Simulation summary

[transition-state theory on HSE06-D3(BJ)//r2SCAN+rVV10] a-HfO2 (6.7 OH/nm²), reaction O-H* + HfCp2Me2 → O-Hf(C5H5)Me2* + CpH (HfCp2Me2 = bis(cyclopentadienyl)dimethylhafnium) at a full inhibitor layer of bis(dimethylamino)dimethylsilane (bound by SiMe2(NMe2)2 + H* → SiC4H12N* + C2H7N; 1.7 per nm²), 1.19 nm² cell, gas at 10 Pa (remark: not checked against measurements; an upper limit; from a constrained structure, not a true saddle; includes a rearrangement of the surface; one patch of a glass that a learned potential made; the true top may be higher; with estimated vibrations): log10 of the rate constant of the reaction from the adsorbed state in s⁻¹ (250 °C) = -13.5
[r2SCAN+rVV10 on rescaled r2SCAN geometries] cubic NiAl (Pm-3m), P interstitial (P_{i}), another low site, P next to 4 Ni and 2 Al, 1.41 Å from the nearest ideal Ni site (remark: not checked against measurements): relative energy (above r2SCAN's most stable site, which has P next to 4 Ni and 4 Al; without zero-point energy) = 0.00 eV